{"formula": "ScPd₂AgAl₂", "sg": "P3̄m1, no. 164", "xc": "r²SCAN", "Bader volume averaged over Sc sites [Å³]": 11.0, "Bader volume averaged over Pd sites [Å³]": 25.1, "Bader volume averaged over Ag sites [Å³]": 18.5, "Bader volume averaged over Al sites [Å³]": 9.2}
{"formula": "Ca4Ti3SnSi4O20", "sg": "P-1", "xc": "r2SCAN shifted to the HSE06 gap", "long-wavelength limit of the optical refractive index n∞": 1.88, "optical permittivity ε_opt": 3.53, "n(589 nm)": 1.92, "Δn (long-wavelength limit)": 0.117, "birefringence at 589 nm": 0.132, "νd": 33}